Computed values

r²SCAN gives Ba<sub>2</sub>Na<sub>3</sub>Si<sub>2</sub> (space group #65) a calculated band gap E<sub>g</sub> of 0.0 eV.
full matrix elements in PBEsol, on HSE06's bands gives Tl<sub>2</sub>Li<sub>2</sub>GeTe<sub>4</sub> (space group #42) an electron mobility μ<sub>e</sub> (full matrix elements) of 33 cm²/Vs.
r²SCAN gives V8Ru (space group R-3) a bulk modulus K of 198 GPa.
HSE predicts that PbMnO<sub>4</sub>B (space group #62) has a highest Γ-point phonon frequency without LO–TO splitting (HSE06) of 1381 cm⁻¹, a band strength A of the most intense infrared absorption with the HSE06 hybrid functional of 1789 km/mol per formula unit, a ΣI_IR/V (all modes, HSE06) of 73.29 km/mol per Å³, a fraction of the total IR intensity in the strongest line (HSE06) of 27 % and a wavenumber of the most intense infrared band calculated with HSE06 of 1180 cm⁻¹.